Calculated properties

compound; space group; system; functional; remark; result
Ge₄Se₃Te; No. 31; -; r²SCAN; -; "lattice constant a 11.52 Å; lattice constant b 5.863 Å; c lattice constant 5.876 Å"
PbCd₂Hg₂Se₅; No. 1; neutral mercury antisite on the selenium site (HgSe) (next to 3 Cd and 1 Hg), supercell size: 30 atoms; evGW0@r²SCAN; doubtful: the k-mesh, or the interpolation on it, may be too coarse; "theoretical maximum gap around the Fermi energy 1.629 eV; theoretical energy gap between occupied and unoccupied states 1.629 eV"
PdAu2Sn2Sb2; C2/m; (110) surface, 11.9 Å film; PET-OMAD-S (machine-learned potential); -; specific surface energy 0.72 J m⁻²
Ca₂Au₃Zn₄Al; No. 115; -; r²SCAN; -; "lattice constant a 4.137 Å; c lattice constant 11.41 Å"
CaZrO3; -; (010) film, about 10 Å thick (on the ordered crystal's own axes), with Mg for the outermost Ca; PBEsol; -; "average nearest-neighbor distance ⟨d_NN⟩ 2.048 Å; height difference Δz between the highest and lowest atoms 8.349 Å; nearest-neighbour distance from a substitution site to the rest of the slab 1.890 Å"
CsSc₂F₇; No. 65; neutral fluorine vacancy defect (VF) (site 3 of 3), 30-atom cell, chemical potentials of the pure elements; WC; doubtful: it includes the strain energy of another functional's geometry; E_form 5.98 eV
Mg12In3Ga; P4/mmm; Au substituting for Mg (site 4 of 5), 1 in 48; rev-vdW-DF2; doubtful: it includes the strain energy of another functional's geometry; ΔE_sub -0.81 eV
SnPt₃SSe₇; No. 156; neutral selenium vacancy defect (VSe) (site 5 of 7), 48-atom cell, chemical potentials of the pure elements; MACE-MPA-0 (machine-learned potential); doubtful: it includes the strain energy of another functional's geometry; E_form 1.60 eV
MgBe₂S₃; No. 9; -; HSE06; -; theoretical VBM–CBM gap 4.10 eV
SnTe₃(100); No. 129; slab thickness = 8.8 Å; PBEsol; doubtful: the cells may differ in a second way, such as a distortion that only some of them made, so their differences needn't come from the stated change; work function φ 4.45 eV
RbSc5Te8; C2/m; neutral Te vacancy (site 1 of 4), 28-atom cell; rVV10; doubtful: the moment doesn't fit the electron count, so bands are partly filled on this k-mesh; "total magnetization of the cell 1.216 μ_B; largest on-site spin moment 0.162 μ_B"
BaCa2MgSe4; Cmcm; As substituting for Se (next to 4 Ca), 1 in 16; PBEsol; -; "total magnetization of the cell 1 μ_B; largest on-site spin moment 0.499 μ_B"